Simulation summary

Within optB88-vdW//rev-vdW-DF2, SiH3SiHSiH3 on the Si-terminated (10-12) surface of TaSi2 precovered with 15.7 F/nm² (in-plane cell area 1.53 nm²) (remark: the same calculation in rev-vdW-DF2 missed its lab check on clean surfaces; the surface itself rearranges; the layer rearranges into a lower form than its reference; the search may have missed a lower arrangement of the layer; may include a further rebuilding of the surface) is found to have a formation energy (against SiH4(g) and H2(g)) of -0.28 eV.
Within RPBE//rev-vdW-DF2, CF* on CN-precovered Ru(0001), 3.9 CN nm⁻² (in-plane cell area 1.02 nm²) (remark: the same calculation in rev-vdW-DF2 missed its lab check on clean surfaces) is found to have a formation energy (against CH4(g), HF(g) and H2(g)) of 1.86 eV and a change in adsorption energy from the clean surface (positive if weaker) of 0.28 eV.
adsorbed SiHI2 on the Si-terminated (110) surface of Mo3Si at a preadsorbed Si coverage of 8.9 atoms nm⁻² (in-plane cell area 1.35 nm²) was studied in optB88-vdW//rev-vdW-DF2 (remark: the same calculation in rev-vdW-DF2 missed its lab check on clean surfaces; an adsorbed state may be short-lived), where its formation energy (against HI(g), SiH4(g) and H2(g)) equals -2.47 eV and its change in adsorption energy from the clean surface (positive if weaker) equals 0.86 eV.
Within RPBE//rev-vdW-DF2, cyclo[CH(O)CHCHCHCH]* on Rh(100) (remark: the same calculation in rev-vdW-DF2 missed its lab check) is found to have a formation energy (against H2O(g), CH4(g) and H2(g)) of 6.51 eV.
CH3CH2O* on PF3-precovered Ir(111), 2.9 PF3 nm⁻² (in-plane cell area 1.03 nm²) was studied in RPBE//rev-vdW-DF2 (remark: the same calculation in rev-vdW-DF2 missed its lab check on clean surfaces), where its formation energy (against CH4(g), H2O(g) and H2(g)) equals 2.72 eV and its change in adsorption energy from the clean surface (positive if weaker) equals 0.09 eV.
Within hybrid DFT (HSE06), F-doped amorphous Ga-Zn-O (one F_O, Ga:Zn = 1:2) (O site with d(O–Ga) = 1.77 Å and d(O–Zn) = 1.90, 1.96 Å in the defect-free cell, ε_F at CBM, μ = ½E(F2) and ½E(O2)) (remark: a learned potential made the glass; not checked against measurements; one site in one model; the ion has left its site, so it's more like an interstitial near a neutral vacancy) is found to have a formation energy (charge -1) of 0.34 eV.
Within optB88-vdW//rev-vdW-DF2, SiH3 on Ni/Si-terminated NiSi(111) with 1.3 iPr-amd nm⁻² preadsorbed (1.54 nm² cell, iPr-amd: N,N'-diisopropylacetamidinate) (remark: the same calculation in rev-vdW-DF2 missed its lab check on clean surfaces) is found to have a formation energy (against SiH4(g) and H2(g)) of -0.80 eV.
Ti(CH3)2 adsorbed on Si/Ti-terminated Ti5Si3(0001) was studied in r²SCAN+rVV10//rev-vdW-DF2 (remark: the same calculation in rev-vdW-DF2 missed its lab check; run without spin, with rev-vdW-DF2's change with spin added; the program warned about an electronic state), where its formation energy (against Ti(s), CH4(g) and H2(g)) equals -0.47 eV.
Hf(MeCp)2N adsorbed on Hf/N-terminated HfN(100) was studied in RPBE//rev-vdW-DF2 (remark: the same calculation in rev-vdW-DF2 missed its lab check; an adsorbate's ring lies on the surface, and has nearly left its metal), where its formation energy (against Hf(s), CH4(g), NH3(g) and H2(g)) equals 12.96 eV.
Within DFT (r2SCAN), an interstitial O2 molecule in amorphous In-Ga-Zn oxide (In:Ga:Zn = 2:1:3) (at a site beside a void where it rests at charge 0 as a triplet O2 molecule, with O bonded to Zn at 2.36 Å, Zn at 2.43 Å, and O bonded to Zn at 2.20 Å, Fermi level at the conduction band minimum, against O2 gas) (remark: a learned potential made the glass; not checked against measurements, and a related check on crystals missed; without dispersion; one site in one model) is found to have a formation energy (charge -1) of 1.18 eV.
an In vacancy in the interfacial region of pseudomorphic In0.5Ga0.5As on InP(001) (2.2 Å into the In0.5Ga0.5As from interface 1, at a site bonded to 4 As, Fermi level at the VBM of In0.5Ga0.5As, against tetragonal In) was studied in DFT (r2SCAN) (remark: one site in one model; not checked against measurements), where its formation energy (charge -2) equals 3.69 eV.
interstitial hydrogen near the interfaces of SiO2 with the two polar faces of 4H-SiC (model 3) (3.1 Å into the amorphous SiO2 from interface 1, the Si face, (0001), of 4H-SiC against SiO2, bonded to 1 O at charge +1, bonded to 1 Si at charge -1, Fermi level at the VBM of 4H-SiC, against H2 molecules) was studied in hybrid DFT (HSE06) (remark: one site in one model; its depth differs with its charge; not checked against measurements), where its formation energy (charge +1) equals -0.57 eV.
Within r²SCAN+rVV10//rev-vdW-DF2, PH2 adsorbed on Al/Ru-terminated RuAl(110) (remark: the same calculation in rev-vdW-DF2 missed its lab check; the slab's lower magnetic state isn't used) is found to have a formation energy (against PH3(g) and H2(g)) of -2.32 eV.
Within RPBE//rev-vdW-DF2, atomic C adsorbed on Al/Co-terminated CoAl(110) precovered with 3.3 I per nm² (0.91 nm² cell) (remark: the same calculation in rev-vdW-DF2 missed its lab check on clean surfaces) is found to have a formation energy (against CH4(g) and H2(g)) of 2.04 eV and a change in adsorption energy from the clean surface (positive if weaker) of 0.09 eV.
Within hybrid DFT (HSE06), an As vacancy near the interface of pseudomorphic In0.5Al0.5As on In0.5Ga0.5As(001) (8.1 Å into the In0.5Al0.5As from interface 2, at a site bonded to 2 Al + 2 In, Fermi level at the VBM of In0.5Ga0.5As, against grey As) (remark: one site in one model; not checked against measurements) is found to have a formation energy (charge +1) of 2.60 eV, a formation energy (charge 0) of 3.43 eV and a formation energy (charge -1) of 4.09 eV.
Within hybrid DFT (HSE06), V_O defect in the interface region of a-Y2O3 on a-SiO2 (a-Y2O3, 2.7 Å from interface 1, 4-Y-bonded site, E_F at a-Y2O3 VBM, chemical potential from the O2 molecule) (remark: one site in one model; not checked against measurements) is found to have a formation energy (charge 0) of 6.29 eV and a formation energy (charge -1) of 10.69 eV.
Within HISS, Ga on Hf's site near the interface of amorphous HfO2 on amorphous InGa3Zn2O8 (0.8 Å into the amorphous HfO2 from interface 2, at a site bonded to 6 O, Fermi level at the VBM of amorphous InGa3Zn2O8, against α-Ga and hcp Hf) (remark: one site in one model; a hybrid's energy for a metal is a doubtful reference; not checked against measurements) is found to have a formation energy (charge +1) of 5.04 eV, a formation energy (charge 0) of 7.52 eV and a formation energy (charge -1) of 8.66 eV.
a single O vacancy near where Al2O3 meets the As-terminated (001) face of In0.5Ga0.5As (3.6 Å into the amorphous Al2O3 from interface 2, the lower As-terminated (001) face of In0.5Ga0.5As against Al2O3, at a site bonded to 3 Al, Fermi level at the VBM of In0.5Ga0.5As, against O2 molecules) was studied in hybrid DFT (HSE06) (remark: one site in one model; includes a wider rearrangement of the stack; a lower structure may be missing; not checked against measurements), where its formation energy (charge +2) equals 4.54 eV.
adsorbed H atom on the Si-terminated (011) surface of PtSi (cell axes b < a < c) carrying 6.3 preadsorbed I per nm² (in-plane cell area 1.58 nm²) was studied in rev-vdW-DF2 (remark: this method missed its lab check on clean surfaces; the surface itself rearranges), where its formation energy (against H2(g)) equals 0.06 eV and its change in adsorption energy from the clean surface (positive if weaker) equals 0.70 eV.
a Si vacancy near the interface of a pseudomorphic Ge layer grown on Si(001) (3.4 Å into the Si from interface 1, at a site bonded to 4 Si, Fermi level at the VBM of Ge, against Si) was studied in DFT (r2SCAN) (remark: one site in one model; a nearby site is lower; a lower state of another sort isn't counted; the defect moves or rebonds away from this site; not checked against measurements), where its formation energy (charge -1) equals 3.53 eV.
V_O defect in the interface region of a-La2O3 on a-HfO2 (distance to interface 1 = 0.5 Å, in a-HfO2, neighbors 2 × Hf, 2 × La, E_F − E_VBM(a-La2O3) = 0, μ from the O2 molecule) was studied in HISS (remark: one site in one model; a lower structure may be missing; not checked against measurements), where its formation energy (charge +2) equals -1.66 eV.
H_i point defect near the interface of a-ZrO2 on a-Al2O3 (host a-Al2O3, depth from interface 2: 1.4 Å, bonded neighbors: 1 O at q = +1, 1 Zr at q = -1, Fermi level: VBM of a-ZrO2, reservoir: H2 molecules) was studied in hybrid DFT (HSE06) (remark: one site in one model; includes a wider rearrangement of the stack; its depth differs with its charge; not checked against measurements), where its formation energy (charge +1) equals -3.53 eV.
CH3C(CH2)(CH3)N adsorbed on Mo(110) precovered with 23.2 B per nm² (1.12 nm² cell) was studied in RPBE//rev-vdW-DF2 (remark: the same calculation in rev-vdW-DF2 missed its lab check on clean surfaces), where its formation energy (against CH4(g), NH3(g) and H2(g)) equals 3.50 eV and its change in adsorption energy from the clean surface (positive if weaker) equals 0.42 eV.
Within DFT (r2SCAN), amorphous indium gallium zinc oxide (In:Ga:Zn = 10:1:1 in atomic ratio) with interstitial oxygen (at a site where it rests at charge 0 as a peroxide ion, with O bonded to Ga at 1.86 Å, In at 2.40 Å, and O bonded to Zn at 2.19 Å, In at 2.20 Å, In at 2.22 Å, Fermi level at the conduction band minimum, against ½O2) (remark: a learned potential made the glass; not checked against measurements, and a related check on crystals missed; one site in one model; a lower form exists) is found to have a formation energy (charge -2) of -0.65 eV.